Compound	Space group	Case	Method	Remark	Result
tetragonal OSc2Y2	P4/mmm	at 6 GPa	GGA-PBEsol	-	atomic volume 19.3 Å^3/atom
trigonal AlLuSi2	P-3m1	-	rev-vdW-DF2	-	atomic volume 18.7 Å^3/atom
rhombohedral Ag3Sc3Se8V	R-3m	-	LDA	-	DOS within ~0.4 eV of EF 0.368 states/eV per atom; spin polarization near EF 63.93 %; highest spin magnetic moment among all atomic sites 1.219 Bohr magnetons
hexagonal Au3Ni2Sr	P6/mmm	-	HSE	doubtful: the run may have ended in a false, metastable or unconverged electronic or spin state	spin polarization near EF -56.06 %; elastic stiffness constant C11 76.17 GPa; elastic stiffness constant C12 169.5 GPa; elastic stiffness constant C13 65.33 GPa; elastic stiffness constant C33 128.9 GPa; elastic stiffness constant C44 45.91 GPa
trigonal CaHfN2O8	P-3	-	MACE-MPA-0 (machine-learned potential)	-	atomic volume 11.3 Å^3/atom
monoclinic Sb3ScSe4Te2	Cm	-3% uniaxial strain along [010], other dimensions held	rev-vdW-DF2	doubtful: the gap is so narrow that the bands may be inverted	direction-averaged hole mass mh (harmonic mean) 0.291 m₀
trigonal Co4Mn3Sn2	P-3m1	-	r²SCAN	-	DOS within ~0.2 eV of EF 0.515 states/eV per atom; spin polarization near EF -15.42 %; highest spin magnetic moment among all atomic sites 3.306 Bohr magnetons
monoclinic C2HgN2Se2	P21/c	-	rVV10	-	computed energy gap 1.87 eV
La2Ti2O7	C2/m	-	GGA-PBEsol	doubtful	direction-averaged hole mass mh (harmonic mean) 1.543 m₀
trigonal GeO6TaY	P312	-	GGA-PBEsol	-	atomic volume 12.1 Å^3/atom
hexagonal F3Pu	P63/mmc	+2.4% uniaxial strain along [11-20], other dimensions held	PET-OMat-S (machine-learned potential)	-	strain energy Es 3.200 meV atom⁻¹; σ_uniaxial (tensile > 0) 3.076 GPa
Pb2MnWO6	C2/m	spins parallel	HSE	-	highest spin magnetic moment among all atomic sites 4.549 Bohr magnetons
triclinic C6H4F4Br2N2	P-1	-	rVV10	doubtful	electron effective mass m* 5.38 m₀
monoclinic Hf3Ni2P4Pd2	Pm	-	SCAN+rVV10	doubtful: it includes the strain energy of another functional's geometry	enthalpy of formation -1.03 eV/atom
tetragonal GeNi	I4/mmm	-	BEEF-vdW	-	DOS within ~0.2 eV of EF 0.539 states/eV per atom; ⟨vF⟩ 4.985 10⁵ m/s; energy relative to the P213 phase -4.80 meV atom⁻¹
trigonal Ag2Cu3PdSn6	P3m1	+1% uniaxial strain along [0001]	r²SCAN	-	cell length a 4.177 angstrom; lattice parameter c 16.23 angstrom; D_calc 8.295 g/cc; mean distance to the closest neighbouring atom 2.670 angstrom; minimum distance from Pd to its nearest neighbors 2.650 angstrom; longest Pd–neighbour distance in the first coordination sphere 2.855 angstrom